{"compound": "CaCl₂ (calcium chloride)", "space_group": "P4₂/mnm", "system": "Y dopant on a Ca site, 1 out of 8", "method": "rMS-RPBEl", "remark": "doubtful: it includes the strain energy of another functional's geometry", "substitution energy [eV]": 2.04}
{"compound": "Hf₆Zr₂C₄N", "space_group": "C2/m", "method": "DFT (PBEsol)", "remark": "doubtful: the average over energy may be far from the value at the Fermi level itself, and can even change the other way", "mean density of states in a window of roughly ±0.4 eV centred on EF [states/eV per atom]": 0.355}
{"compound": "CoPdP", "space_group": "P4/nmm", "system": "Mn dopant on a Co site, 1 out of 8", "method": "DFT (PBEsol)", "mean density of states in a window of roughly ±0.4 eV centred on EF [states/eV per atom]": 0.406}
{"compound": "BaZnAlSi2", "space_group": "I-4m2", "method": "HSE06 hybrid DFT", "mean density of states in a window of roughly ±0.4 eV centred on EF [states/eV per atom]": 0.315}
{"compound": "LiBaP (112̄0)", "space_group": "P6̄m2", "system": "film 8.7 angstroms in thickness", "method": "r2SCAN meta-GGA", "ionization potential [eV]": 2.69}
{"compound": "Co₃Pd₂", "space_group": "P6̄m2", "method": "DFT (PBEsol)", "mean density of states in a window of roughly ±0.4 eV centred on EF [states/eV per atom]": 1.078, "spin polarization near the Fermi level [%]": -55.98, "maximum atom-resolved spin moment [Bohr magnetons]": 2.025}
{"compound": "γ-magnesium orthogermanate", "method": "SCAN", "calculated widest band gap in the vicinity of the Fermi level [eV]": 4.082, "calculated energy separation between the highest filled and lowest empty states [eV]": 4.082, "lab value": "Mg2GeO4 (spinel, Fd-3m): optical gap 5.1 eV (film, spectroscopic ellipsometry)"}
{"compound": "Hf3Te2", "space_group": "I4/mmm", "method": "r²SCAN+D3(BJ)", "E_form [eV per atom]": -0.71}
{"compound": "Mg2GaAl2", "space_group": "P2/m", "method": "r2SCAN meta-GGA", "mean density of states in a window of roughly ±0.2 eV centred on EF [states/eV per atom]": 0.362}
{"compound": "Ca2AgZn4Ge3", "space_group": "P-4m2", "system": "neutral Zn-on-Ca antisite, 30-atom cell, from the pure elements", "method": "MACE-MPA-0 (machine-learned potential)", "E_f [eV]": 2.67}
{"compound": "CsY₂F₇", "space_group": "Cmmm", "system": "neutral F vacancy (site 1 of 3), 40 atoms per supercell, pure elements as reference", "method": "HSE06 hybrid DFT", "E_f [eV]": 6.74}
{"compound": "Ta2WAl", "space_group": "P4/mmm", "system": "Ge substituting for Al, 1 in 8", "method": "rev-vdW-DF2", "mean density of states in a window of roughly ±0.4 eV centred on EF [states/eV per atom]": 0.611}
{"compound": "CoNi₂Zn", "space_group": "R3̄m", "method": "DFT-LDA", "calculated bandgap [eV]": 0.00}
{"compound": "Cu₂PdSn", "space_group": "Pmn2₁", "system": "neutral Sn vacancy, 32 atoms/cell", "method": "DFT (PBEsol)", "mean density of states in a window of roughly ±0.4 eV centred on EF [states/eV per atom]": 0.371}
{"compound": "SrCa₂Ga₂", "space_group": "P4/mbm", "system": "neutral Ga vacancy, 30 atoms/cell", "method": "HSE06 hybrid DFT", "mean density of states in a window of roughly ±0.4 eV centred on EF [states/eV per atom]": 0.575}
{"compound": "MgIn₂Ga₂ (100)", "space_group": "P4/mbm", "system": "film 10.8 angstroms in thickness", "method": "r2SCAN meta-GGA", "surface energy γ [J m⁻²]": 0.59}
{"compound": "HfZr₂Ti₂N₅", "space_group": "Immm", "method": "PET-OMat-S (machine-learned potential)", "Voigt–Reuss–Hill shear modulus [GPa]": 134.8, "Hill-averaged Young's modulus [GPa]": 343.0, "Poisson's ratio (Hill)": 0.273, "longitudinal acoustic velocity (polycrystalline average) [km s⁻¹]": 7.406, "vt (polycrystal) [km s⁻¹]": 4.141, "Debye temperature from elastic wave velocities [K]": 614.7}
{"compound": "Ca5Ge3O", "space_group": "Fmmm", "system": "Co substituting for Ge (8-fold site), 1 in 12", "method": "DFT-LDA", "remark": "doubtful: it includes the strain energy of another functional's geometry", "substitution energy [eV]": 3.95}
{"compound": "Sr₃CaAl₈", "space_group": "Cm", "system": "neutral Al vacancy (site 2 of 4), 36 atoms/cell", "method": "r2SCAN meta-GGA", "average outward relaxation of the first-neighbor shell around the defect [angstrom]": 0.079, "maximum change in position of a host atom [angstrom]": 0.120}
{"compound": "Ti₅In₂Bi", "space_group": "Fmmm", "method": "PET-OMAD-S (machine-learned potential)", "volume [A^3/atom]": 18.2}
{"compound": "La₂SnGe₂", "space_group": "P4/mbm", "system": "Sb dopant on a Sn site, 1 out of 6", "method": "r2SCAN meta-GGA", "mean density of states in a window of roughly ±0.4 eV centred on EF [states/eV per atom]": 0.438}
{"compound": "CdZn₇S₇Se", "space_group": "P3m1", "system": "Br dopant on a Se site, 1 out of 4", "method": "DFT (PBEsol)", "substitution energy [eV]": 0.65}
{"compound": "Na₂FeSe₂", "space_group": "Ibam", "system": "Al dopant on a Fe site, 1 out of 6", "method": "r2SCAN meta-GGA", "remark": "not the ground state", "cell spin magnetic moment [Bohr magnetons]": 19, "maximum atom-resolved spin moment [Bohr magnetons]": 3.377}
{"compound": "CaMgPt₂Al₂", "space_group": "P3̄m1", "system": "In dopant on an Al site, 1 out of 12", "method": "r2SCAN meta-GGA", "mean density of states in a window of roughly ±0.4 eV centred on EF [states/eV per atom]": 0.351}